Computed values

| Compound | Symmetry | Method | First-step gravimetric water uptake from ice, relative to the starting solid [%] |
|---|---|---|---|
| AlLaO<sub>6</sub>SiSr | F-43m, cubic | r²SCAN | 2.4 |
| Cr<sub>2</sub>O<sub>5</sub>Si | P-1, triclinic | r²SCAN | 8.5 |